{"formula": "Si–O bond cleavage by aqueous OH⁻ in the low-k organosilicate cluster model Si(CH3)F2-OSiH3", "case": "3 additional explicit water molecules, 1 M etchant, associative mechanism", "xc": "PBE0-D3(BJ)/SMD//B3LYP-D4", "remark": "this method missed its lab check; the change with temperature is unreliable", "log10 of the Eyring rate per bond in s⁻¹ (80 °C, 1 mol/L of etchant)": 5.1}